At the r²SCAN ΔSCF on r²SCAN+rVV10 geometries level, a surface Al atom (bonded to 3 O, and to F of the adsorbate; 0.2 Å above the adsorbate-free surface's top heavy atom) beside reacted SiMe3F (split into C2H6FSi (on Al and O) and CH3 (on Al)) on bare (0001) surface of α-Al2O3 (coverage 0.73 per nm²) (remark: its lab check passed, but had no case like this; other products may be lower) shows a core-level Al 2p3/2 binding-energy shift (relative to the substrate's own line) of 0.28 eV, an initial-state part of the Al 2p3/2 shift (relative to the substrate's own line) of -0.20 eV and a final-state (screening) part of the Al 2p3/2 shift (relative to the substrate's own line) of 0.48 eV.